| Compound | Space group | System | Method | Remark | Net spin moment of the cell [μB] | Largest spin moment on one atom [μB] |
|---|---|---|---|---|---|---|
| trigonal TiSiC2 | P3m1 | nitrogen-for-carbon substitution (site 6 of 6), 1 out of 24 | DFT-LDA | doubtful | 0.002 | 0.000 |
| CuGaSiO4 | Cc | Mn substituting for Cu, 1 in 6 | r²SCAN+rVV10 | doubtful: the moment doesn't fit the electron count, so bands are partly filled on this k-mesh | 4.787 | 3.985 |
| WSTe | - | Sb substituting for Te in a sheet, 14.3% Sb | DFT (PBE) | doubtful: the moment doesn't fit the electron count, so bands are partly filled on this k-mesh | 0.555 | 0.051 |
| orthorhombic MgZnSiO4 | Imma | neutral magnesium vacancy, calculated in a cell of 28 atoms | PBE+D3 | doubtful: the moment doesn't fit the electron count, so bands are partly filled on this k-mesh | 1.47 | 0.163 |
| trigonal ordered Cd0.5Hg0.5Se | P3m1 | neutral mercury vacancy, calculated in a cell of 36 atoms | DFT (PBE) | doubtful | 0.128 | 0.009 |
| tetragonal Ba2ZrSnO6 | P4/mmm | phosphorus-for-oxygen substitution (next to 2 Zr), 1 out of 24 | DFT-LDA | - | 1 | 0.493 |
| CdI2-type MgCl2 | - | selenium-for-chlorine substitution, +1% biaxial strain in the (0001) plane, 1/36 doping | r²SCAN+D3(BJ) | - | 1 | 0.514 |
| trigonal YScGaN3 | P3m1 | germanium-for-nitrogen substitution (next to 3 Ga and 3 Sc), 1 out of 12 | PBE+D2 | doubtful | 0.061 | 0.007 |